Computed values

r²SCAN run on Ca₂Cu₅N₃ (No. 38) (remark: the magnetic order is undecided) finished: maximum local moment m_max = 0.25 Bohr magnetons, magnetisation μ_0M = 0.01 T, absolute value of the spin polarization at E_F = 11 %
r²SCAN run on Hf₃O₄ (No. 10) (remark: the magnetic order is undecided) finished: maximum local moment m_max = 0.18 Bohr magnetons, magnetisation μ_0M = 0.03 T, absolute value of the spin polarization at E_F = 19 %
r²SCAN run on BaLaO₂ (No. 194) finished: maximum local moment m_max = 0.15 Bohr magnetons, magnetisation μ_0M = 0.00 T, absolute value of the spin polarization at E_F = 0.00 %, energetic preference for ferromagnetism over the lowest-lying alternative ordering = -6 meV per magnetic atom
r²SCAN run on Fe₃Co₃Rh₂ (No. 38) finished: maximum local moment m_max = 3.19 Bohr magnetons, magnetisation μ_0M = 1.97 T, absolute value of the spin polarization at E_F = 53 %, energetic preference for ferromagnetism over the lowest-lying alternative ordering = 188 meV per magnetic atom
r²SCAN+rVV10 run on Ag₃RuCl₆ (No. 33) (remark: the magnetic order is undecided) finished: maximum local moment m_max = 0.70 Bohr magnetons, magnetisation μ_0M = 0.05 T, energetic preference for ferromagnetism over the lowest-lying alternative ordering = 1 meV per magnetic atom
r²SCAN run on K₄HfTi₃Te₈ (No. 166) (remark: the magnetic order is undecided) finished: maximum local moment m_max = 1.16 Bohr magnetons, magnetisation μ_0M = 0.09 T, absolute value of the spin polarization at E_F = 100 %, energetic preference for ferromagnetism over the lowest-lying alternative ordering = 0.0 meV per magnetic atom
r²SCAN run on iron ditelluride (No. 12) finished: maximum local moment m_max = 2.49 Bohr magnetons, magnetisation μ_0M = 0.00 T, absolute value of the spin polarization at E_F = 0.00 %, energetic preference for ferromagnetism over the lowest-lying alternative ordering = -31.8 meV per magnetic atom
r²SCAN run on Co₅Ni (No. 189) finished: maximum local moment m_max = 1.91 Bohr magnetons, magnetisation μ_0M = 1.74 T, absolute value of the spin polarization at E_F = 69 %, energetic preference for ferromagnetism over the lowest-lying alternative ordering = 145 meV per magnetic atom
r²SCAN+U run on MgFeInO₄ (No. 10) finished: maximum local moment m_max = 3.85 Bohr magnetons, magnetisation μ_0M = 0.00 T, energetic preference for ferromagnetism over the lowest-lying alternative ordering = -98.1 meV per magnetic atom
r²SCAN+rVV10 run on MgNb₂RuSe₆ (No. 193) finished: maximum local moment m_max = 0.41 Bohr magnetons, magnetisation μ_0M = 0.00 T, absolute value of the spin polarization at E_F = 0.00 %, energetic preference for ferromagnetism over the lowest-lying alternative ordering = -10 meV per magnetic atom
r²SCAN+U run on Ni₃GeO₅ (No. 2) finished: maximum local moment m_max = 1.70 Bohr magnetons, magnetisation μ_0M = 0.26 T, energetic preference for ferromagnetism over the lowest-lying alternative ordering = -42 meV per magnetic atom
r²SCAN+rVV10 run on Ni₂CrSe₃ (No. 59) finished: maximum local moment m_max = 2.40 Bohr magnetons, magnetisation μ_0M = 0.00 T, absolute value of the spin polarization at E_F = 0.00 %, energetic preference for ferromagnetism over the lowest-lying alternative ordering = -13 meV per magnetic atom
r²SCAN run on CoZr₃S₆ (No. 7) finished: maximum local moment m_max = 1.48 Bohr magnetons, magnetisation μ_0M = 0.00 T, energetic preference for ferromagnetism over the lowest-lying alternative ordering = -4 meV per magnetic atom
r²SCAN run on Ni2AlZr2N5 (C2/m) finished: maximum local moment m_max = 1.40 Bohr magnetons, magnetisation μ_0M = 0.00 T, energetic preference for ferromagnetism over the lowest-lying alternative ordering = -182 meV per magnetic atom
r²SCAN run on Hf₂Nb₂Mn₆GaAl (No. 164) finished: maximum local moment m_max = 3.03 Bohr magnetons, magnetisation μ_0M = 0.00 T, absolute value of the spin polarization at E_F = 0.00 %, energetic preference for ferromagnetism over the lowest-lying alternative ordering = -118 meV per magnetic atom
r²SCAN+U run on Ag₂Fe₂ZrO₅ (No. 194) (remark: the magnetic order is undecided) finished: maximum local moment m_max = 3.72 Bohr magnetons, magnetisation μ_0M = 0.00 T, absolute value of the spin polarization at E_F = 0.00 %, energetic preference for ferromagnetism over the lowest-lying alternative ordering = -39 meV per magnetic atom
HSE run on RbBaNiIrO₆ (No. 166) finished: maximum local moment m_max = 1.76 Bohr magnetons, magnetisation μ_0M = 0.00 T, energetic preference for ferromagnetism over the lowest-lying alternative ordering = -4 meV per magnetic atom
r²SCAN+rVV10 run on NiCoMnMo4B7N7SeS7Cl6 (P3) (remark: the magnetic order is undecided) finished: maximum local moment m_max = 4.48 Bohr magnetons, magnetisation μ_0M = 0.00 T, energetic preference for ferromagnetism over the lowest-lying alternative ordering = -3 meV per magnetic atom
r²SCAN+rVV10 run on Nb₇S₉ (No. 146) (remark: the magnetic order is undecided) finished: maximum local moment m_max = 1.02 Bohr magnetons, magnetisation μ_0M = 0.00 T, absolute value of the spin polarization at E_F = 0.00 %, energetic preference for ferromagnetism over the lowest-lying alternative ordering = -1 meV per magnetic atom
r²SCAN+U run on LaCo₂F₇ (No. 62) finished: maximum local moment m_max = 2.63 Bohr magnetons, magnetisation μ_0M = 0.00 T, energetic preference for ferromagnetism over the lowest-lying alternative ordering = -9 meV per magnetic atom
r²SCAN run on Fe₂GaC (No. 194) finished: maximum local moment m_max = 1.62 Bohr magnetons, magnetisation μ_0M = 0.00 T, absolute value of the spin polarization at E_F = 0.00 %, energetic preference for ferromagnetism over the lowest-lying alternative ordering = -57.3 meV per magnetic atom
r²SCAN run on TbV₄Fe₈ (No. 139) (remark: 4f moments left out) finished: maximum local moment m_max = 2.57 Bohr magnetons, magnetisation μ_0M = 0.73 T, absolute value of the spin polarization at E_F = 48 %
r²SCAN run on BaSm₂Mn₂Sb₄ (No. 122) (remark: 4f moments left out) finished: maximum local moment m_max = 4.27 Bohr magnetons, magnetisation μ_0M = 0.00 T, energetic preference for ferromagnetism over the lowest-lying alternative ordering = -42 meV per magnetic atom
r²SCAN run on Fe₃Ge₂ (No. 187) finished: maximum local moment m_max = 2.72 Bohr magnetons, magnetisation μ_0M = 1.19 T, absolute value of the spin polarization at E_F = 34 %, energetic preference for ferromagnetism over the lowest-lying alternative ordering = 46 meV per magnetic atom; vs measured: Fe1.5Ge (alloy, Ni2In type, P63/mmc): saturation moment per atom 0.84 μB